DFT results

r²SCAN predicts that BaRhIrGa2 [I-4m2] has a compression modulus of 62 GPa. r²SCAN gives Zr6ZnBi2 [P-62m] a compression modulus of 108 GPa. r²SCAN+rVV10 gives Ba2SrIn2Sb4 [C2/m] a compression modulus of 34 GPa. r²SCAN+U predicts that Sr4V4O11 [Pm] has a compression modulus of 143 GPa. r²SCAN predicts that hcp Tc has a compression modulus of 319 GPa. Measurements on it find a bulk modulus of 281 GPa (hcp, polycrystal, 298 K). r²SCAN+rVV10 predicts that La6RhSe3S2 [C2/m] has a compression modulus of 76 GPa. r²SCAN+rVV10 predicts that Y4SiSbSe2 [P2/m] has a compression modulus of 73 GPa. r²SCAN gives Sc5AgAl4 [P4/mmm] a compression modulus of 83 GPa. r²SCAN gives Lu5Si3O [I4/mcm] a compression modulus of 81 GPa. r²SCAN gives ScAl3Ge3 [R-3] a compression modulus of 69 GPa. r²SCAN predicts that Mg2Ni3IrSi4 [P-4m2] has a compression modulus of 151 GPa. r²SCAN gives Sc6CrO12 [R-3] a compression modulus of 179 GPa.